With DFT-HSE06, we obtain for a Tc$_{Ge}$ center in rutile GeO$_2$ (charge +1, spin 1, about C2h symmetry, nucleus: Ge with 6 O at 1.85 to 1.91 Å, 2.93 Å from the atom with the most spin, mean of 2 alike) (remark: the ground state is unsure) a C$_Q$(⁷³Ge) of 15.6 MHz, a η$_Q$ of 0.79, a Voronoi atomic spin population ρ of 0.013 electrons, a site-projected net spin of s character (PAW sphere) of 0.009 electrons, a PAW-sphere p spin population of the atom of 0.007 electrons and a N$_d$↑ − N$_d$↓ in the atom's PAW sphere of 0.001 electrons. Calculations on an O atom (bonded to 1 In and 2 Ga at 1.88 to 2.08 Å) in amorphous InGaO_x (In/Ga = 1/2) (pristine, quenched model 8) with DFT-r2SCAN (remark: such values missed their lab check; a learned potential made the glass) yield an electric quadrupole coupling constant C_Q of the O-17 nucleus of 4.74 MHz and an asymmetry parameter η of the electric field gradient tensor of 0.18.